{"formula": "RuCo4Al5", "sg": "Cmmm", "xc": "DFT (PBEsol)", "volume [Å3/atom]": 11.7}
{"formula": "Sr2Ca4La (11-20) surface", "sg": "P3m1", "case": "3.9 Å slab", "xc": "r2SCAN meta-GGA", "N(E) within ~0.2 eV of EF [states/eV per atom]": 1.683}